Computed values

Ir2HfSc (space group C2/m, no. 12)
functional: r2SCAN+SOC
near-Fermi-level density of states (DOS, window half-width ≈ 0.4 eV): 0.467 states/eV per atom

1T-ZrTe2 (space group P-3m1), +4.5% uniaxial strain along [1-100], other dimensions held
functional: r2SCAN+D3(BJ)
near-Fermi-level density of states (DOS, window half-width ≈ 0.2 eV): 0.168 states/eV per atom
average vF: 3.263 10⁵ m/s
E_strained − E_unstrained: 13.84 meV/atom
applied uniaxial stress (σ > 0 for tension): 3.154 GPa

RbK2LaBr6 (space group R3), -1% biaxial strain in the (0001) plane
functional: r²SCAN
computed direct band gap: 4.581 eV

Li4OBrI (space group I4mm, no. 107)
functional: MACE-MPA-0 (machine-learned potential)
compression modulus: 21 GPa

HfTiSb (space group I4/mmm, no. 139)
functional: GGA-PBEsol
compression modulus: 113 GPa

GaInSSe (space group Cm, no. 8), -0.75% equibiaxial strain in (001)
functional: PBEsol on HSE06 bands+SOC
electron mobility averaged over all directions at room temperature: 186.1 cm2/V·s
mean μe in the strained plane at room temperature: 208.5 cm2/V·s
mobility of electrons along the normal to the strained plane at room temperature: 141.2 cm2/V·s
directionally averaged hole mobility at room temperature: 59.43 cm2/V·s
mean in-plane hole mobility at room temperature (plane of strain): 77.17 cm2/V·s
out-of-plane hole mobility at room temperature (normal to the strain plane): 23.95 cm2/V·s

PdKO6Br (space group P312, no. 149)
functional: r²SCAN
computed E_gap: 1.97 eV

Ga2Al2CdZnO8 (space group C2/m, no. 12)
functional: HISS
compression modulus: 216 GPa

anatase TiO2 (space group I41/amd, no. 141), ε = +1.6% along [001], all other strain components zero
functional: LDA
computed direct band gap: 2.388 eV
experimental value: unstrained TiO2 (anatase, I41/amd): smallest direct gap 3.5 eV

SnCaAu2Se2Te2 (space group C2, no. 5)
functional: HISS+SOC
remark: doubtful: the cells may differ in a second way, such as a distortion that only some of them made, so their differences needn't come from the stated change
computed direct band gap: 2.335 eV

GeSi3 (space group P-4m2), at 1.5 GPa
functional: GGA-PBEsol
frequency of the lowest Γ-point optical mode (negative values denote imaginary frequencies): 107.9 cm⁻¹

Gd3ZrO (space group P-4m2), -4.5% uniaxial strain along [001]
functional: LDA+U
near-Fermi-level density of states (DOS, window half-width ≈ 0.4 eV): 0.914 states/eV per atom
maximum site-projected spin moment: 6.990 Bohr magnetons

RbSrCO3F (space group P-6m2)
functional: r2SCAN+D3(BJ)
frequency of the lowest Γ-point optical mode (negative values denote imaginary frequencies): 93.21 cm⁻¹
average high-frequency dielectric constant: 2.323
orientationally averaged refractive index in the long-wavelength limit: 1.524
linear birefringence (e-ray index minus o-ray index): -0.104

ZrRuAuZn (space group I-4m2)
functional: AM05
volume: 15.9 Å^3/atom

As2STeSe (space group P2/m, no. 10)
functional: rVV10
frequency of the lowest Γ-point optical mode (negative values denote imaginary frequencies): -61.21 cm⁻¹

SnTaZr2 (space group Cmcm, no. 63)
functional: MACE-MPA-0 (machine-learned potential)
volume: 20.9 Å^3/atom

SnIn2Te5 (space group P1, no. 1)
functional: r²SCAN
max. Γ phonon freq. (computed cell): 182.6 cm⁻¹

β-Sn (space group I41/amd)
functional: r2SCAN+rVV10
(ρλ)_ab: 8.417 10⁻¹⁶ Ω m²
ρλ along the c-axis: 9.414 10⁻¹⁶ Ω m²

SbAlO2S (space group P4mm, no. 99)
functional: AFQMC
E_coh per atom: 4.736 eV per atom

PbCdRhIr (space group F-43m, no. 216), fixed IrRhCdGa cell
functional: LDA+SOC
near-Fermi-level density of states (DOS, window half-width ≈ 0.2 eV): 0.557 states/eV per atom
average vF: 4.312 10⁵ m/s

WMo3Te8 (space group P-6m2, no. 187)
functional: LDA
remark: doubtful: it includes the strain energy of another functional's geometry
mixing energy relative to MoTe2 and WTe2 in the P-6m2 structure: -0.931 meV/atom

PtHfSSe3 (space group P3m1, no. 156), +4.5% equibiaxial strain in (0001)
functional: HSE06+D3
frequency of the lowest Γ-point optical mode (negative values denote imaginary frequencies): 20.95 cm⁻¹

TiOs2Sn (space group Fm-3m)
functional: HISS
computed direct band gap: 1.835 eV
Voigt–Reuss–Hill shear modulus: 163.2 GPa
polycrystalline Young's modulus (Hill): 410.9 GPa
single-crystal elastic constant C11: 485.1 GPa
single-crystal elastic constant C12: 182.7 GPa
single-crystal elastic constant C44: 171.8 GPa

Sr2GeO4 (space group I4/mmm, no. 139), (001) biaxial strain, ε∥ = +1.5%, ε⊥ = 0
functional: HSE
computed E_gap: 4.28 eV